DFT results

- Rb3PtH5 [P4/mbm], neutral Rb vacancy (8-fold site), 36-atom cell: DFT (r2SCAN) total spin magnetic moment of the cell 1 μB, maximum spin magnetic moment on a single atom 0.267 μB
- SiO2 [Pnnm], Al substituting for Si, 1 in 16: r2SCAN+D3(BJ)-ATM total spin magnetic moment of the cell 1 μB, maximum spin magnetic moment on a single atom 0.370 μB
- hexagonal zinc telluride [P6₃mc, no. 186], Nb_Zn, 1 in 18: TASK total spin magnetic moment of the cell 3 μB, maximum spin magnetic moment on a single atom 2.006 μB
- ilmenite-type zinc metastannate, Cr_Sn, 1 in 8: r2SCAN+rVV10 total spin magnetic moment of the cell 2 μB, maximum spin magnetic moment on a single atom 1.781 μB
- RbIrPoO₆ [P312, no. 149], neutral Cuᵢ, 27-atom cell: DFT (PBEsol) total spin magnetic moment of the cell 5 μB, maximum spin magnetic moment on a single atom 0.722 μB
- strontium nickel vanadium oxide (SrNi₂V₂O₈) [R3̄, no. 148], S_O (4-fold site), 1 in 32: r2SCAN+rVV10 total spin magnetic moment of the cell 0.000 μB, maximum spin magnetic moment on a single atom 1.625 μB
- tantalum molybdenum vanadium sulfide (Ta₂MoVS₈) [Pmm2, no. 25], neutral Vac_S (next to 1 Mo and 2 Ta), 24-atom cell: HSEsol total spin magnetic moment of the cell 5.025 μB, maximum spin magnetic moment on a single atom 1.473 μB
- LiFeO3 [P1], Mn substituting for Fe (site 2 of 2), 1 in 6: DFT (r2SCAN) (remark: not the ground state) total spin magnetic moment of the cell 17 μB, maximum spin magnetic moment on a single atom 2.360 μB
- K2TlFeO4 [I-4], Pb substituting for Fe, 1 in 4: LAK (remark: not the ground state) total spin magnetic moment of the cell 14.07 μB, maximum spin magnetic moment on a single atom 3.987 μB
- magnesium vanadium oxide (MgVO₂) [C2/m, no. 12], Y_Mg, 1 in 8: LDA (VWN) (remark: doubtful: the moment doesn't fit the electron count, so bands are partly filled on this k-mesh) total spin magnetic moment of the cell 0.849 μB, maximum spin magnetic moment on a single atom 1.971 μB
- KAg2AlF6 [R-3], Ca substituting for K, 1 in 4: optB88-vdW (remark: doubtful) total spin magnetic moment of the cell 0.336 μB, maximum spin magnetic moment on a single atom 0.013 μB
- SrP [P-62m], Si substituting for P (site 1 of 2), 1 in 18: MS1 total spin magnetic moment of the cell 1 μB, maximum spin magnetic moment on a single atom 0.145 μB